Computed values

MoCu3 [#225]; EAM (force field); mean atomic volume 13.5 Å3/atom
InPO4 [I41/amd]; HSE06+BSE; refractive index n at 589 nm with electron-hole interaction 1.873 [measured: InPO4 (orthorhombic, Cmcm): refractive index 1.623 (greatest principal value)]
ordered Ba0.5Sr1.5MgAs2 [#8], uniaxial strain ∥ [001]: +1.5%; PBEsol+D3(BJ); calculated band gap 0.86 eV
Ga3Al3P2As4 [#156]; DFT (LDA) (remark: doubtful: it includes the strain energy of another functional's geometry); formation energy -0.41 eV per atom
WPt [#38]; DFT (LDA); N(E) within ~0.2 eV of E_F 0.581 states/eV per atom
anatase-type TaNO; optB88-vdW; formation energy -2.32 eV per atom
ordered ZrTiSi0.25Ge0.75 [#107]; DFT (r2SCAN); mean atomic volume 18.0 Å3/atom
Rh2Zr3Cd [#69]; hybrid DFT (HSE06); bulk modulus 123 GPa
BaRh2Sn [#166], +1.5% strain along the [0001] axis, no transverse cell relaxation; DFT (r2SCAN) (remark: without LO-TO splitting); ω_max(Γ) 210 cm⁻¹
NaIrSe2 [#166]; PET-OMAD-S (machine-learned potential); bulk modulus 56 GPa
D03 Fe3Al; r²SCAN+SOC; total magnetic moment per atom 1.87 Bohr magnetons per atom [measured: saturation moment per atom 1.3 μB]
SrPdF6 [#225]; DFT-PBEsol; Voigt–Reuss–Hill shear modulus 18.45 GPa; Young's modulus (Voigt–Reuss–Hill average) 49.53 GPa; elastic stiffness constant C11 134.6 GPa; elastic stiffness constant C12 11.08 GPa; elastic stiffness constant C44 5.62 GPa
Sc2GeSe [#194]; DFT-PBEsol; min. optical phonon freq. at Γ (imag. as negative) 82.76 cm⁻¹
KLiMgS2 [I-4m2]; DFT-PBEsol; elastic stiffness constant C13 11.79 GPa; elastic stiffness constant C33 45.37 GPa; elastic stiffness constant C44 3.38 GPa; Voigt-Reuss-Hill Poisson ratio ν_VRH 0.317
LaCu2Ge2 [#139]; HISS+SOC; calculated band gap 0.00 eV
SrLaAgCu [#216]; DFT-PBEsol; min. optical phonon freq. at Γ (imag. as negative) 60.61 cm⁻¹; total EPC strength λ 0.418; average distance an electron travels between collisions at 300 K 5.188 nm
GeO2 [Pna21]; HISS; min. optical phonon freq. at Γ (imag. as negative) 89.02 cm⁻¹
Cs2RuBrCl5 [#107]; DFT (r2SCAN) (remark: doubtful: the run may have ended in a false, metastable or unconverged electronic or spin state); formation energy -1.51 eV per atom
TaRh2 [#65], (001) plane strained biaxially by -0.8%; DFT-PBEsol; N(E) within ~0.2 eV of E_F 0.505 states/eV per atom; energy difference ΔE with respect to the unstrained lattice 2.437 meV per atom; average in-plane stress (tensile positive) -3.347 GPa
PoSe2 [#12]; HSE06+D3; mean atomic volume 29.6 Å3/atom
Ti2Pt2GePb [#160]; rev-vdW-DF2; hole conductivity effective mass (directional harmonic mean) 0.699 m_0
InAl2P3 [#119], under 6 GPa pressure; DFT (r2SCAN); cell parameter a 3.885 Å; lattice parameter c 16.48 Å; density ρ 3.494 g/cm³; ⟨d_NN⟩ 2.354 Å; minimum first-shell coordination distance d_min of P 2.326 Å; distance from phosphorus to the furthest atom in its first coordination sphere 2.477 Å
RbScZnBrCl5 [#1]; DFT-PBEsol; mean atomic volume 29.4 Å3/atom
MoN2 [#187], (0001) plane strained biaxially by +1.5%; hybrid DFT (HSE06); calculated band gap 1.22 eV
CuAl3P2Se2 [#115]; DFT (r2SCAN); calculated E_g^dir 1.214 eV
ordered Cd0.4Hg0.2Zn0.4Se [#160], at the lattice parameters of Cd2HgZn2S5; DFT (r2SCAN); ⟨d_NN⟩ 2.428 Å; mean distance d_avg of the 4 nearest atoms from the Se site 2.471 Å
Ta6PtSn [Pm-3]; hybrid DFT (HSE06) (remark: doubtful: the average over energy may be far from the value at the Fermi level itself, and can even change the other way); N(E) within ~0.2 eV of E_F 1.002 states/eV per atom
ordered Ca2SiSe3.5S0.5 [#6]; hybrid DFT (HSE06); calculated band gap 3.35 eV
Mg3Au4Al [#123]; optB86b-vdW; mean atomic volume 17.2 Å3/atom
NaAsS2 [#15]; DFT-PBEsol; electron effective mass m* 0.35 m_0
Y2Si3Al3 [#47]; r²SCAN+SOC; N(E) within ~0.2 eV of E_F 0.379 states/eV per atom
Hf2TiSiC4 [P3m1]; DFT (r2SCAN); formation energy -0.30 eV per atom